Calculated properties

| Formula | Space group | Case | Method | Remark | Result |
|---|---|---|---|---|---|
| P21/c ZrO2 with 12.5% of the cations replaced by Al and 12.5% by Nb | - | stress-free, one quasi-random Zr24Al4Nb4O64 cell | r²SCAN+rVV10 | - | monoclinic angle 98.2 degrees; volume per cation site 33.94 Å³ |
| HBr + InCl2(PH2)(H2O) → PH3 + InBrCl2(H2O) (in water) | - | undissociated molecules at 1 mol/L in pure water, no explicit solvent | ωB97M-V/SMD//B3LYP-D4 | checked against only a few measurements | Gibbs energy of reaction at 25 °C -63.6 kJ/mol; electronic energy of reaction -67.3 kJ/mol |
| rocksalt magnesium oxide | - | interstitial phosphorus, charge +3, no free-carrier scattering, 1e20 defects/cm³ | PBEsol (partly with r²SCAN force constants) + T-matrix and Boltzmann transport | the same calculation in r2SCAN missed its lab check on dopants that give free carriers; the defect's scattering is probably a little low | mean phonon-defect scattering rate (2 THz) 21 ns⁻¹; mean phonon-defect scattering rate (3 THz) 110 ns⁻¹; mean phonon-defect scattering rate (4 THz) 290 ns⁻¹; mean phonon-defect scattering rate (6 THz) 420 ns⁻¹; mean phonon-defect scattering rate (8 THz) 300 ns⁻¹; mean phonon-defect scattering rate (12 THz) 350 ns⁻¹ |
| amorphous indium gallium zinc oxide with an atomic ratio of In:Ga:Zn = 10:1:1 | - | O atom (bonded to 3 In and 1 Zn; 3.33 Å from the defect) at interstitial H (charge -1; as H on metal; nearest metals In at 1.9 Å, In at 2.3 Å, In at 2.9 Å, Ga at 3.1 Å and Ga at 3.4 Å) | LAK on r²SCAN geometries | such values missed their lab check; a learned potential made the glass; usually not the lowest form at this charge | quadrupole coupling C_Q of ¹⁷O -0.75 MHz |
| clean Sb-terminated Si(001)-(2×1) | - | reaction In (adatom) + Sb (top layer) → In (top layer) + Sb (adatom) (an adatom's exchange into the top layer), 2.36 nm² cell | transition-state theory on RPBE//r²SCAN+rVV10 | not checked against measurements; its electronic state is in doubt | log10 of the rate constant of crossing the barrier in s⁻¹ (400 °C) 1.9; log10 of the rate constant of crossing the barrier in s⁻¹ (600 °C) 4.2; log10 of the rate constant of crossing the barrier in s⁻¹ (800 °C) 5.6; log10 of the rate constant of crossing the barrier in s⁻¹ (1000 °C) 6.6 |
| InGaZnO4 (IGZO) | P2/m | mercury dopant on a gallium site, with its cations ordered, net spin 1 μB at charge 0 and 0 μB at charge -1 | HISS | such values missed their lab check | vertical emission energy if radiative (electron capture at charge 0) 1.55 eV; vertical photoionization energy (electron release from charge -1) 3.41 eV; vertical emission energy if radiative (hole capture at charge -1) 0.63 eV; vertical photoionization energy (hole release from charge 0) 2.49 eV |
| Pt3Ge | I4/mcm | r2SCAN structure | HSE06 | the lattice has imaginary phonons at 295 K in one or more functionals | ballistic conductance per area (across the (001) plane) 0.0963 ×10¹⁵ S/m²; ballistic conductance per area (across the (100) plane) 0.104 ×10¹⁵ S/m²; ballistic conductance per area (across the (110) plane) 0.0964 ×10¹⁵ S/m²; ballistic conductance per area (across the (101) plane) 0.102 ×10¹⁵ S/m²; ballistic conductance per area (across the (111) plane) 0.0997 ×10¹⁵ S/m² |
| an O vacancy with added F near the interface of amorphous Al2O3 on amorphous InGaZn4O7 | - | 2.2 Å into the amorphous InGaZn4O7 from interface 1 | HISS | one site in one model; not checked against measurements | binding energy (positive if bound) relative to a free F atom (charge +1 before and after) 6.34 eV; binding energy (positive if bound) relative to a free F atom (Fermi level at the CBM of amorphous InGaZn4O7) 5.20 eV |
| single sulfur atom adsorbed on a suspended GaS monolayer | - | - | HSE06 | the same atoms are lower as another defect; not checked against measurements | formation energy when neutral (from α-S) 1.54 eV; formation energy when neutral (Ga-rich) 3.09 eV; formation energy when neutral (S-rich) 1.54 eV |
| sapphire (alumina) | - | antimony dopant on an aluminum site, charge -3, spin 1/2, about C1 symmetry, nucleus: O with 4 Al at 1.86 to 2.06 Å, 2.92 Å from the atom with the most spin | HSE06 | this charge is never the stable one | principal ¹⁷O hyperfine value (smallest in size) -34.3 MHz; principal ¹⁷O hyperfine value (middle in size) -35.1 MHz; principal ¹⁷O hyperfine value (largest in size) -52.8 MHz; core-polarization part of the isotropic ¹⁷O hyperfine coupling 3.77 MHz |
| Sc5Ge3 | P6_3/mcm | r2SCAN structure | LAK | - | mean Fermi velocity 2.20 ×10⁵ m/s |
| pair of neutral Kr and Te atoms in vacuum | - | lowest electronic state found, relative to the separate atoms | scalar-relativistic PBE0 | not checked against measurements | interaction energy (0.7 Å apart) 946.7 eV; interaction energy (0.8 Å apart) 576.7 eV; interaction energy (0.9 Å apart) 360.7 eV; interaction energy (1 Å apart) 235.0 eV; interaction energy (1.1 Å apart) 158.2 eV; interaction energy (1.2 Å apart) 108.6 eV |